Calculated properties

With r²SCAN+rVV10, we obtain for a 6-layer stack of BN in Ab Bc Ab Bc Ab Bc stacking (sites lettered from the bottom, anions in capitals) (remark: not checked against measurements) a mean electrostatic potential at the atomic positions in layer 5 referenced to that in layer 4 (bottom layer counted first) of -118.8 mV, a sheet density of electrons donated by layer 4 to layer 5 above of 3.29 ×10¹² cm⁻², a mean electrostatic potential at the atomic positions in layer 6 referenced to that in layer 5 (bottom layer counted first) of 90.3 mV and a sheet density of electrons donated by layer 5 to layer 6 above of -2.99 ×10¹² cm⁻². With r²SCAN+rVV10, we obtain for a 5-layer stack of WS2 in AbA CaC AbA BcB CbC stacking (sites lettered from the bottom, anions in capitals) (remark: not checked against measurements) a mean electrostatic potential at the atomic positions in layer 5 referenced to that in layer 4 (bottom layer counted first) of -7.5 mV and a sheet density of electrons donated by layer 4 to layer 5 above of 0.05 ×10¹² cm⁻². Calculations on 7L MoS2 (AbA BcB CaC AbA BcB CaC AbA) (sites lettered from the bottom, anions in capitals) with r²SCAN+rVV10 (remark: not checked against measurements) yield a mean electrostatic potential at the atomic positions in layer 5 referenced to that in layer 4 (bottom layer counted first) of -56.9 mV, a sheet density of electrons donated by layer 4 to layer 5 above of 1.78 ×10¹² cm⁻², a mean electrostatic potential at the atomic positions in layer 6 referenced to that in layer 5 (bottom layer counted first) of -56.8 mV, a sheet density of electrons donated by layer 5 to layer 6 above of 1.77 ×10¹² cm⁻², a mean electrostatic potential at the atomic positions in layer 7 referenced to that in layer 6 (bottom layer counted first) of -62.3 mV and a sheet density of electrons donated by layer 6 to layer 7 above of 1.83 ×10¹² cm⁻².